First-principles data

Task: estimate the the study of adsorption in BEEF-vdW (on RPBE's structures) result for a (10-12) slab of SrCuBi (P63/mmc).
Answer: standard deviation of the hydrogen adsorption energy over the BEEF-vdW ensemble 0.14 eV, standard deviation σ_BEEF of the binding energy of adsorbed CH3 0.19 eV and BEEF-vdW ensemble uncertainty in the adsorption energy difference between H and CH3 0.08 eV

Task: estimate the RPBE result for a (11-2) slab of Ni3Pt7 (C2/m).
Answer: RPBE E_ads(N2, molecular) -0.08 eV